Simulation summary

[transition-state theory on optB88-vdW//r2SCAN+rVV10] a-Si3N4 with 4.3 NH2/nm² and 4.3 NH/nm², MoO2Cl2 adsorbed on a full inhibitor layer of 2,2,6,6-tetramethyl-3,5-heptanedione (enol) (bound by Hthd + NH2* → C11H19O2* + NH3; 1.7 per nm²), 1.16 nm² cell (remark: not checked against measurements; one patch of a glass that a learned potential made; the slab has a lower form; with estimated vibrations): log10 of the rate constant of molecular desorption in s⁻¹ (250 °C) = 12.8
[transition-state theory on optB88-vdW//r2SCAN+rVV10] bare Ru(0001), tetrakis(dimethylamido)hafnium adsorbed on a full inhibitor layer of ethanethiol (bound by EtSH → C2H5S* + ½ H2; 6.3 per nm²), less one molecule per cell,, 1.57 nm² cell (remark: not checked against measurements; with estimated vibrations): log10 of the rate constant of molecular desorption in s⁻¹ (150 °C) = 10.6, log10 of the rate constant of molecular desorption in s⁻¹ (250 °C) = 12.3
[transition-state theory on ωB97M-V//r2SCAN+rVV10] (110)-oriented silicon terminated with one hydrogen per topmost surface atom, SnCl4 adsorbed, 1.25 nm² cell (remark: not checked against measurements): log10 of the rate constant of molecular desorption in s⁻¹ (150 °C) = 12.2, log10 of the rate constant of molecular desorption in s⁻¹ (250 °C) = 13.0
[transition-state theory on rev-vdW-DF2//r2SCAN+rVV10] amorphous HfO2 with 6.7 OH/nm², (cyclopentadienyl)tris(dimethylamido)hafnium adsorbed on a full inhibitor layer of methanesulfonic acid (bound by MeSO3H + OH* → CH3SO3* + H2O; 4.2 per nm²), 1.19 nm² cell (remark: not checked against measurements; one patch of a glass that a learned potential made; with estimated vibrations): log10 of the rate constant of molecular desorption in s⁻¹ (150 °C) = 12.4
[transition-state theory on optB88-vdW//r2SCAN+rVV10] clean (111) surface of copper, bis(cyclopentadienyl)cobalt adsorbed on a full inhibitor layer of butanethiol (bound by BuSH → C4H9S* + ½ H2; 6.1 per nm²), 1.48 nm² cell (remark: not checked against measurements; with estimated vibrations): log10 of the rate constant of molecular desorption in s⁻¹ (150 °C) = 11.9, log10 of the rate constant of molecular desorption in s⁻¹ (250 °C) = 12.8
[transition-state theory on optB88-vdW//r2SCAN+rVV10] hydroxylated m-ZrO2(-111) with 4.5 bridging OH/nm², HfCl4 adsorbed on a full inhibitor layer of ethanol (bound by EtOH + OH* → C2H5O* + H2O; 4.5 per nm²), 1.33 nm² cell (remark: not checked against measurements; with estimated vibrations): log10 of the rate constant of molecular desorption in s⁻¹ (150 °C) = 11.3, log10 of the rate constant of molecular desorption in s⁻¹ (250 °C) = 12.3, log10 of the rate constant of molecular desorption in s⁻¹ (350 °C) = 13.0
[transition-state theory on ωB97M-V//r2SCAN+rVV10] methylated amorphous SiO2 with 2.8 Si-CH3/nm² and 1.4 OH/nm² (model of SiOCH), bis(2,4-dimethylpentadienyl)ruthenium adsorbed on a full inhibitor layer of (dimethylamino)trimethylsilane (bound by SiMe3(NMe2) + H* → SiC3H9* + C2H7N; 0.7 per nm²), 1.45 nm² cell (remark: not checked against measurements; one patch of a glass that a learned potential made; the slab may have a lower form; with estimated vibrations): log10 of the rate constant of molecular desorption in s⁻¹ (150 °C) = 11.4, log10 of the rate constant of molecular desorption in s⁻¹ (250 °C) = 12.8
[transition-state theory on optB88-vdW//r2SCAN+rVV10] clean TiN(100), bis(tert-butylimido)bis(dimethylamido)molybdenum adsorbed on a full inhibitor layer of ethanol (bound by EtOH → C2H5O* + ½ H2; 6.7 per nm²), 1.78 nm² cell (remark: not checked against measurements; with estimated vibrations): log10 of the rate constant of molecular desorption in s⁻¹ (150 °C) = 10.7, log10 of the rate constant of molecular desorption in s⁻¹ (250 °C) = 12.4
[transition-state theory on HSE06-D3(BJ)//r2SCAN+rVV10] amorphous Al2O3 with 7.2 OH/nm², MoCl5 adsorbed on a full inhibitor layer of hexanethiol (bound by HexSH + OH* → C6H13S* + H2O; 4.5 per nm²), 1.11 nm² cell (remark: not checked against measurements; its electronic state is in doubt; one patch of a glass that a learned potential made; the adsorbed precursor has a lower state, perhaps behind a barrier; the slab has a lower form; with estimated vibrations): log10 of the rate constant of molecular desorption in s⁻¹ (250 °C) = 12.4
[transition-state theory on r2SCAN+rVV10] clean (110) surface of tungsten, HfCl4 adsorbed on a full inhibitor layer of methanethiol (bound by MeSH → CH3S* + ½ H2; 8.1 per nm²), less one molecule per cell,, 1.48 nm² cell (remark: not checked against measurements; the reference layer relaxed to a lower form; with estimated vibrations): log10 of the rate constant of molecular desorption in s⁻¹ (150 °C) = 12.6
[transition-state theory on optB88-vdW//r2SCAN+rVV10] clean (110) surface of molybdenum, bis(diethylamino)silane adsorbed on a full inhibitor layer of butanethiol (bound by BuSH → C4H9S* + ½ H2; 5.9 per nm²), less one molecule per cell,, 1.54 nm² cell (remark: not checked against measurements; with estimated vibrations): log10 of the rate constant of molecular desorption in s⁻¹ (150 °C) = 11.0, log10 of the rate constant of molecular desorption in s⁻¹ (250 °C) = 12.6